Computed values

Cm3CdO4 [Pm-3m] was studied in DFT-r2SCAN (remark: not the ground state), where its formation energy per atom equals -2.4 eV per atom. Mg2AgAlSe4(100) surface [I-42m] (11.9 Å film) was studied in DFT-HSE06, where its surface energy per unit area equals 0.7 J/m². Ag5Cu4 [R3] was studied in rMS-RPBEl, where its DOS within ~0.4 eV of EF equals 0.284 states/eV per atom. Bi_Te (site 2 of 2) in W2S2SeTe [P3m1] (1 in 6) was studied in vdW-DF3-opt2, where its substitutional energy equals 1.1 eV. Within DFT-HSE06, MnRh6Al5(010) surface [Cmmm] (18.9 Å film) is found to have a magnetic moment per atom of 0.4 μB per atom. Within r2SCAN+rVV10, the (010) surface of Cs4RuO4 [C2/m] (9.9 Å film) is found to have a highest spin magnetic moment among all atomic sites of 1.126 Bohr magnetons. Cd3Hg2S5 [Imm2] was studied in Stillinger-Weber (force field) (remark: without LO-TO splitting), where its highest Γ-point phonon frequency equals 375 1/cm. Within DFT-PBEsol, a (010) slab of CaMg2Cu2 (about 9 Å thick (on the ordered crystal's own axes)) is found to have an a of 4.174 angstrom, a b-axis lattice constant of 5.377 angstrom, a mean nearest-neighbor separation of 2.648 angstrom and a thickness excluding van der Waals radii of 6.657 angstrom.